Task: estimate the PBE result for ordered TiSi0.75Ge0.25 (P2/m, #10) (+1.5% axial strain in the [100] direction).
Answer: density of states N(E) averaged over approximately E_F ± 0.2 eV 0.550 states/eV per atom, E_strain 0.889 meV atom⁻¹ and σ (uniaxial, tension positive) 1.486 GPa

Q: What does r²SCAN give for HfFe2 (Fd-3m)?
A: The density of states N(E) averaged over approximately E_F ± 0.2 eV is 0.478 states/eV per atom, the near-E_F spin polarization is -3.81 % and the maximum atom-resolved spin moment is 2.379 Bohr magnetons.

Q: What does PBEsol give for CaLaPd4Ge4 (C2/m, #12) (-1.5% axial strain in the [010] direction)?
A: The density of states N(E) averaged over approximately E_F ± 0.2 eV is 0.565 states/eV per atom, the E_strain is 1.632 meV atom⁻¹ and the σ (uniaxial, tension positive) is -1.620 GPa.

Q: What does RPBE give for TaMoS4 (P-6m2) (+2.4% biaxial strain in the (0001) plane)?
A: The density of states N(E) averaged over approximately E_F ± 0.2 eV is 0.397 states/eV per atom.

Task: estimate the LDA result for Zr6CN3 (R3) (+1.5% uniaxial strain along [0001]).
Answer: density of states N(E) averaged over approximately E_F ± 0.2 eV 0.596 states/eV per atom, E_strain 3.032 meV atom⁻¹ and σ (uniaxial, tension positive) 4.610 GPa

Task: estimate the LDA result for VWN2 (R-3m, #166) (external pressure of 5 GPa) (remark: doubtful).
Answer: density of states N(E) averaged over approximately E_F ± 0.2 eV 0.774 states/eV per atom and average Fermi velocity 3.678 10⁵ m/s

Task: estimate the PBE result for TiWAl2 (Cmmm, #65).
Answer: density of states N(E) averaged over approximately E_F ± 0.2 eV 0.539 states/eV per atom and average Fermi velocity 4.244 10⁵ m/s

Q: What does LDA give for a sheet of NbSSe?
A: The density of states N(E) averaged over approximately E_F ± 0.2 eV is 0.888 states/eV per atom.

Q: What does r2SCAN+SOC give for Cs2PdAgF6 (Fm-3m, #225)?
A: The density of states N(E) averaged over approximately E_F ± 0.2 eV is 0.418 states/eV per atom.

Task: estimate the BLYP result for AgCu5Al2 (R-3m, #166).
Answer: density of states N(E) averaged over approximately E_F ± 0.2 eV 0.282 states/eV per atom

Q: What does optB88-vdW give for RuCoSnAl (P4mm, #99) (in the RuCoGaAl lattice)?
A: The density of states N(E) averaged over approximately E_F ± 0.2 eV is 0.419 states/eV per atom, the average Fermi velocity is 3.496 10⁵ m/s and the maximum atom-resolved spin moment is 0.000 Bohr magnetons.

Task: estimate the SCAN result for CuSn4 (Ccce, #68).
Answer: density of states N(E) averaged over approximately E_F ± 0.2 eV 0.432 states/eV per atom

Task: estimate the LDA result for ordered Cd0.8Zn0.2O (R-3m, #166) (biaxial ε_∥ = -0.8%, (0001) plane) (remark: doubtful).
Answer: density of states N(E) averaged over approximately E_F ± 0.2 eV 0.032 states/eV per atom

Q: What does PBE give for RuSi (P63/mmc, #194) (NiAs-type input structure)?
A: The density of states N(E) averaged over approximately E_F ± 0.2 eV is 0.546 states/eV per atom.

Q: What does LDA give for NbMo2CN2 (P3m1, #156) (under +3% shear between [0001] and [11-20])?
A: The density of states N(E) averaged over approximately E_F ± 0.2 eV is 0.323 states/eV per atom.

Task: estimate the RPBE+D3 result for LaAlGe (I41md, #109) (remark: doubtful).
Answer: density of states N(E) averaged over approximately E_F ± 0.2 eV 0.233 states/eV per atom

Q: What does PBE give for Al (external pressure of 3 GPa)?
A: The density of states N(E) averaged over approximately E_F ± 0.2 eV is 0.377 states/eV per atom and the average Fermi velocity is 14.85 10⁵ m/s.

Task: estimate the AM05 result for CuO (P42/mmc, #131).
Answer: density of states N(E) averaged over approximately E_F ± 0.2 eV 0.556 states/eV per atom and average Fermi velocity 2.971 10⁵ m/s

Q: What does WC give for MoSi2-type HfPd2?
A: The density of states N(E) averaged over approximately E_F ± 0.2 eV is 0.611 states/eV per atom and the average Fermi velocity is 4.136 10⁵ m/s.

Task: estimate the PBEsol+D3(BJ) result for Li2LaIn (Fm-3m, #225).
Answer: density of states N(E) averaged over approximately E_F ± 0.2 eV 0.250 states/eV per atom and average Fermi velocity 3.613 10⁵ m/s

Task: estimate the PBE result for MoReTe4 (P-6m2, #187) (external pressure of 3 GPa).
Answer: density of states N(E) averaged over approximately E_F ± 0.2 eV 0.583 states/eV per atom

Task: estimate the WC result for Na3In (Fm-3m, #225).
Answer: density of states N(E) averaged over approximately E_F ± 0.2 eV 0.579 states/eV per atom and average Fermi velocity 6.273 10⁵ m/s

Q: What does PBEsol give for CaF2-type NiSi2 (external pressure of 1.5 GPa)?
A: The density of states N(E) averaged over approximately E_F ± 0.2 eV is 0.292 states/eV per atom and the average Fermi velocity is 6.595 10⁵ m/s.

Task: estimate the optB88-vdW result for HfTaTi2Si4 (Pmmm, #47) (external pressure of 3 GPa).
Answer: density of states N(E) averaged over approximately E_F ± 0.2 eV 0.534 states/eV per atom